DFT results

crystal; symmetry; system; method; remark; result
As8Te3; No. 12; -; rev-vdW-DF2; doubtful: the average over energy may be far from the value at the Fermi level itself, and can even change the other way; density of states N(E) averaged over approximately E_F ± 0.4 eV 0.208 states/eV per atom
SnSi3; P3m1; neutral Sn vacancy (site 2 of 2), 32-atom cell; r2SCAN+SOC; doubtful: a label or description may not fit the structure that was computed; density of states N(E) averaged over approximately E_F ± 0.4 eV 0.123 states/eV per atom
Ta3Ir5; No. 65; -; TASK; -; density of states N(E) averaged over approximately E_F ± 0.4 eV 0.589 states/eV per atom
Mg2Sc3Pt3; No. 193; -; TM; -; density of states N(E) averaged over approximately E_F ± 0.4 eV 0.696 states/eV per atom
TaNb14Mo; No. 123; neutral missing Nb atom (VNb) (site 4 of 5), 32-atom cell; HSE; -; density of states N(E) averaged over approximately E_F ± 0.4 eV 1.003 states/eV per atom
Ti4Mo2Si5; No. 15; -; HSE; -; density of states N(E) averaged over approximately E_F ± 0.4 eV 0.305 states/eV per atom
Y2CdGe2; P4/mbm; -; HSE; -; density of states N(E) averaged over approximately E_F ± 0.4 eV 0.236 states/eV per atom
B1 ZrN; -; -; SCAN; -; density of states N(E) averaged over approximately E_F ± 0.4 eV 0.313 states/eV per atom
full-Heusler FeCo2Ga; -; W dopant on a Ga site (WGa), 1 in 8; optPBE-vdW; -; "density of states N(E) averaged over approximately E_F ± 0.4 eV 0.772 states/eV per atom; spin polarization ratio near the Fermi energy -46.54 %; cell spin magnetic moment 41.56 μB; largest single-site spin moment (m_max) 2.788 μB"
CoPd; P-6m2; Ni substituting for Pd (site 1 of 2), 6.25% Ni; r²SCAN; -; "density of states N(E) averaged over approximately E_F ± 0.4 eV 0.874 states/eV per atom; spin polarization ratio near the Fermi energy -66.76 %; cell spin magnetic moment 36.52 μB; largest single-site spin moment (m_max) 2.245 μB"
Ir2Rh9Pt; No. 123; neutral H interstitial defect (H_i), 48-atom cell; BLYP; doubtful: the result may have an error that comes from the set-up or the analysis; density of states N(E) averaged over approximately E_F ± 0.4 eV 1.320 states/eV per atom
Cr3Ni12Zn; No. 123; -; r2SCAN+rVV10; -; "density of states N(E) averaged over approximately E_F ± 0.4 eV 1.092 states/eV per atom; spin polarization ratio near the Fermi energy 28.43 %; largest single-site spin moment (m_max) 2.691 μB"